Ti3BiH (Pm-3m) by r²SCAN => interband imaginary permittivity ε″ at 3 eV 8.0, interband imaginary permittivity ε″ at 5 eV 9.1
Al4PtSc5 (P4/mmm) by r²SCAN => interband imaginary permittivity ε″ at 3 eV 12, interband imaginary permittivity ε″ at 5 eV 8.2
ZrTaAlC (P-6m2) by r²SCAN => interband imaginary permittivity ε″ at 0.5 eV 25, interband imaginary permittivity ε″ at 0.75 eV 29, interband imaginary permittivity ε″ at 1 eV 39, interband imaginary permittivity ε″ at 1.25 eV 31, interband imaginary permittivity ε″ at 1.5 eV 21, interband imaginary permittivity ε″ at 2 eV 15
IrAmRa2O6 (Fm-3m) by r²SCAN => interband imaginary permittivity ε″ at 3 eV 1.9, interband imaginary permittivity ε″ at 5 eV 1.0
Al2Ca2BaGe2 (Immm) by r²SCAN => interband imaginary permittivity ε″ at 3 eV 14, interband imaginary permittivity ε″ at 5 eV 5.8
HfZr5Zn4 (P4/mmm) by r²SCAN => interband imaginary permittivity ε″ at 0.5 eV 53, interband imaginary permittivity ε″ at 0.75 eV 51, interband imaginary permittivity ε″ at 1 eV 32, interband imaginary permittivity ε″ at 1.25 eV 24, interband imaginary permittivity ε″ at 1.5 eV 24, interband imaginary permittivity ε″ at 2 eV 25
Sr4P (Pm-3m) by r²SCAN+rVV10 => interband imaginary permittivity ε″ at 0.5 eV 21, interband imaginary permittivity ε″ at 0.75 eV 21, interband imaginary permittivity ε″ at 1 eV 15, interband imaginary permittivity ε″ at 1.25 eV 16, interband imaginary permittivity ε″ at 1.5 eV 8.2, interband imaginary permittivity ε″ at 2 eV 6.0
Sr3AuAl3Ge2 (P-62m) by r²SCAN => interband imaginary permittivity ε″ at 3 eV 16, interband imaginary permittivity ε″ at 5 eV 4.4
Sc4RuZnGa2 (R-3m) by r²SCAN => interband imaginary permittivity ε″ at 3 eV 17, interband imaginary permittivity ε″ at 5 eV 8.5
GaCuNiCa (R3m) by r²SCAN => interband imaginary permittivity ε″ at 0.5 eV 22, interband imaginary permittivity ε″ at 0.75 eV 9.1, interband imaginary permittivity ε″ at 1 eV 7.8, interband imaginary permittivity ε″ at 1.25 eV 12, interband imaginary permittivity ε″ at 1.5 eV 9.1, interband imaginary permittivity ε″ at 2 eV 8.2
CaRhIrAl2 (P4/nmm) by r²SCAN => interband imaginary permittivity ε″ at 3 eV 12, interband imaginary permittivity ε″ at 5 eV 4.6
Cd2RhSr (Cmcm) by r²SCAN => interband imaginary permittivity ε″ at 0.5 eV 61, interband imaginary permittivity ε″ at 0.75 eV 46, interband imaginary permittivity ε″ at 1 eV 27, interband imaginary permittivity ε″ at 1.25 eV 26, interband imaginary permittivity ε″ at 1.5 eV 23, interband imaginary permittivity ε″ at 2 eV 14